| formula | space group | case | method | remark | result |
|---|---|---|---|---|---|
| MgAu5Ag2 | I4/mmm | -0.75% biaxial strain in the (100) plane | r2SCAN | - | volume 17 Å³ per atom |
| half-Heusler TiPtGe | F-43m | -0.75% uniaxial strain along [110] | TASK | - | hole mass (harmonic mean over directions) 0.591 m_e |
| C9H5N | P-1 | - | r2SCAN+rVV10 | - | hole mass (harmonic mean over directions) 3.051 m_e |
| Cu8W | I4/mmm | - | PET-OMat-S (machine-learned potential) | - | elastic constant C44 97.87 GPa; Poisson's ratio (Hill average) 0.373; longitudinal speed of sound in a polycrystal 4.610 km/s; transverse speed of sound in a polycrystal 2.076 km/s; elastic Debye temperature 301.1 K |
| Mn2CeBaO6 | P4/mmm | - | LDA+U+SOC | - | density of states within about 0.2 eV of the Fermi level 1.211 states/eV per atom; largest spin moment on one atom 2.862 μB; largest orbital moment on one atom, in size 0.570 μB |
| GaRh2Mn | Fm-3m | - | rSCAN | - | density of states within about 0.2 eV of the Fermi level 0.601 states/eV per atom; mean Fermi velocity 2.984 10⁵ m/s; spin polarisation near the Fermi level 65.70 %; largest spin moment on one atom 3.684 μB |
| AlIr2Mn | P4/mmm | - | HSE06 | - | density of states within about 0.2 eV of the Fermi level 0.418 states/eV per atom; spin polarisation near the Fermi level 59.06 %; largest spin moment on one atom 4.090 μB |
| Cd3Au4Hf2 | P-3m1 | - | PET-MAD-S 1.6 (machine-learned potential) | - | volume 19 Å³ per atom |
| ScIrRu2 | P4/mmm | - | PBEsol | - | volume 15 Å³ per atom |
| B2Al4As5P | P3m1 | - | r2SCAN+D3(BJ) | - | computed smallest direct gap 0.630 eV |
| CN | F-43m | - | TPSS | doubtful: it includes the strain energy of another functional's geometry | energy relative to the Pnnm structure 1999 meV/atom |
| Ag2CaSiS4 | Pmn21 | -1.5% biaxial strain in the (001) plane | PBEsol | - | onset of strong absorption (10 per μm) 3.039 eV; reflectance at 589 nm 23.01 %; refractive index at 589 nm 2.844; extinction coefficient at 589 nm 0.011; refractive index at 193 nm 1.990; extinction coefficient at 193 nm 1.498 |